Computed values

C12H14Cr2N2O7 in P21 | r²SCAN+rVV10 | per-atom electron population of the occupied N(2p) states 3.1 | band center ε_2p − E_VBM of occupied N states -6.35 eV | per-atom electron population of the occupied H(1s) states 0.7 | band center ε_1s − E_VBM of occupied H states -5.44 eV | per-atom electron population of the occupied Cr(3d) states 3.9 | band center ε_3d − E_VBM of occupied Cr states -3.28 eV
Cs2KSnF8 in P2/m | r2SCAN | E_VBM − E_VBM(opposite spin) 0.07 eV | conduction band edge splitting ΔEc between spin channels 3.90 eV
Sr6Y2Ga4O15 in C2 | r2SCAN | per-atom electron population of the occupied Y(4d) states 1.3 | band center ε_4d − E_VBM of occupied Y states -2.03 eV | per-atom electron population of the occupied Ga(4s) states 0.5 | band center ε_4s − E_VBM of occupied Ga states -4.84 eV | per-atom electron population of the occupied Ga(4p) states 0.8 | band center ε_4p − E_VBM of occupied Ga states -2.58 eV
IrF3 in Fd-3m | r2SCAN | ratio of bulk modulus to shear modulus 1.58 | compressional wave velocity 3.45 km s⁻¹ | transverse speed of sound 2.02 km s⁻¹ | average speed of sound 2.24 km s⁻¹ | Debye temperature θD 259 K | κph,min 0.63 W/m-K